At the DFT (PBE) level, In2Sc4AlN7 in Imm2 shows a CBM effective mass of 0.34 m0.
At the MACE-MPA-0 (machine-learned potential) level, ordered Zn<sub>0.75</sub>Cd<sub>0.25</sub>S in #215 shows a highest Gamma-point phonon wavenumber of the calculated cell of 299.6 cm-1.
At the DFT (PBEsol) level, the (110) surface of Na2PtH6 in Fm-3m (10.2 Å film) shows a VBM depth below vacuum of 6.12 eV.
According to DFT-LDA, a neutral Ni interstitial (Ni<sub>i</sub>) in NiCo<sub>4</sub>Si<sub>10</sub> in #12 (45-atom simulation cell, with respect to the elemental phases) has a formation energy E<sub>f</sub> of -0.22 eV.